Computed values

Within HISS, V4MoAl intermetallic [P4/mmm, No. 123] (at 4 GPa) is found to have a computed band gap E_g of 0.00 eV. Within HSE12s, Mg3Hf3NiPd5 intermetallic [Cmm2, No. 35] is found to have a computed band gap E_g of 0.00 eV. Within WC, K3TeO4Cl [P-43m, No. 215] is found to have a computed band gap E_g of 3.35 eV. Within DFT-r2SCAN, Sr4GeTeI2 [P2/m, No. 10] is found to have a computed band gap E_g of 0.40 eV. TiNbRu3Al intermetallic [Amm2, No. 38] was studied in HSE12s, where its computed band gap E_g equals 0.00 eV. PtAuAg2 [R3m] was studied in DFT-r2SCAN, where its computed band gap E_g equals 0.00 eV. VCu intermetallic [P4/nmm, No. 129] (at 16 GPa) was studied in DFT-HSE06, where its computed band gap E_g equals 0.00 eV. Cd3Zn3S2Te4 [Cm, No. 8] (biaxially strained by +1.5% in the (001) plane) was studied in DFT-HSE06, where its computed band gap E_g equals 1.06 eV.